At the GFN1-xTB (tight binding) level, In2GaAlN4 [No. 38] (uniaxial [100] strain of +1%) shows an energy relative to the unstrained cell of 0.492 meV/atom and a uniaxial stress, positive in tension of 1.081 GPa. According to PBEsol, GaIn4AsSb4 [No. 160] (uniaxial [0001] strain of +0.5%) has a volume of 32.4 Å³/atom. At the HSE06 level, Fe2CrCSn [No. 123] (remark: doubtful) shows a bulk modulus of 75 GPa. According to r2SCAN, Ti4InC2O [No. 187] has a density of states within about 0.2 eV of the Fermi level of 0.362 states/eV per atom, a shear modulus (Hill average) of 125.6 GPa, a Young's modulus (Hill average) of 304.0 GPa, an elastic constant C11 of 372.9 GPa, an elastic constant C12 of 86.27 GPa and an elastic constant C13 of 79.32 GPa. At the PBEsol level, ZrPt3Ge2Si2 [No. 6] shows a bulk modulus of 145 GPa. According to PBEsol+D3, Mg2SnSiN4 [I-4] has a lowest optical phonon at the zone centre (negative if imaginary) of 220.4 cm⁻¹. At the r2SCAN level, Hf3CdC2 [P63/mmc] (+2.4% biaxial strain in the (11-20) plane, other dimensions held) (remark: doubtful) shows an energy relative to the unstrained cell of 18.93 meV/atom. At the GW (G0W0@PBE) level, ordered Al0.5Ga0.5N [No. 156] shows a computed band gap of 4.12 eV. According to BEEF-vdW, Ti2Au3 [No. 63] has a net moment of 0.34 μB/atom. At the r2SCAN level, MnCo2B4 [No. 71] (moments alternating up-down-up-down) shows a net moment of 0.00 μB/atom. According to optB88-vdW, BaZnO2 [P3121] (-2.4% biaxial strain in the (10-10) plane, other dimensions held) has a computed smallest direct gap of 2.703 eV. At the WC level, MoCo2Pt [No. 139] (at 5 GPa) shows a density of states within about 0.4 eV of the Fermi level of 1.162 states/eV per atom and a largest spin moment on one atom of 0.933 μB.